Computed values

InAg6Ni3Sb [Cm, no. 8], [010] axis strained uniaxially by +1% by PBEsol → volume 15.7 Å³/atom